[r2SCAN] AuPd₆V (P4/mmm, no. 123): maximum local magnetic moment = 1.30 Bohr magnetons, μ_0M_s = 0.00 T, magnitude of the spin polarization at the Fermi level = 0.00 %, E(lowest non-FM order) − E(FM) = -37 meV per magnetic atom
[r2SCAN] Ag₂Pd₃ (R3̄m, no. 166) (remark: the magnetic order is undecided): maximum local magnetic moment = 0.35 Bohr magnetons, μ_0M_s = 0.10 T, magnitude of the spin polarization at the Fermi level = 51 %, E(lowest non-FM order) − E(FM) = 0.0 meV per magnetic atom
[r2SCAN] Gd₄SiS₃ (I4/mmm, no. 139): maximum local magnetic moment = 7.04 Bohr magnetons, μ_0M_s = 0.00 T, magnitude of the spin polarization at the Fermi level = 0.00 %, E(lowest non-FM order) − E(FM) = -25 meV per magnetic atom
[r2SCAN] Sc₄Sb₃ (I4̄3d, no. 220): maximum local magnetic moment = 0.48 Bohr magnetons, μ_0M_s = 0.21 T, magnitude of the spin polarization at the Fermi level = 32 %, E(lowest non-FM order) − E(FM) = 23 meV per magnetic atom